Computed values

formula & symmetry & functional & result \\
\hline
LaMgZn₄ & P6/mmm, hexagonal & r2SCAN meta-GGA & maximum ρλ over the transport axes 20.4 ×10⁻¹⁶ Ω m² \\
Ga₂(SO₄)(TeO₃)(OH)₂ & P2₁/m, monoclinic & r²SCAN + SOC & r2SCAN+SOC band gap 4.88 eV \\
C14H11GdN2O11 & P-1 & r²SCAN+rVV10 & VB1–VB2 splitting in the spin channel of the VBM 0.01 eV \\
Y₃As₂ & Pnma, orthorhombic & r²SCAN+rVV10 & DOS at E_F 0.44 per eV per atom \\
SrCaTe2 & R-3m & r²SCAN+rVV10 & average Bader volume per Sr atom 20.3 Å^3; average Bader volume per Ca atom 15.0 Å^3; average Bader volume per Te atom 51.2 Å^3 \\
Na₂HgPb & Cmcm, orthorhombic & r2SCAN meta-GGA & average Bader volume per Na atom 11.6 Å^3; average Bader volume per Hg atom 38.9 Å^3; average Bader volume per Pb atom 53.0 Å^3 \\
Pt₁₂InSn₃ & P4/mmm, tetragonal & r2SCAN meta-GGA & N(E_F) with SOC 0.46 per eV per atom \\
LaZn2Al4 & Cmmm & r2SCAN meta-GGA & unscreened plasma energy of the conduction electrons 5.33 eV; lowest unscreened intraband plasma energy over electric-field directions 4.30 eV; position of the lowest plasmon resonance 13.78 eV; plasmonic quality factor −ε_1/ε_2 at 633 nm 0.54; solar absorptance of an opaque sample 28 %; visible light transmittance of a 10 nm film 14 % \\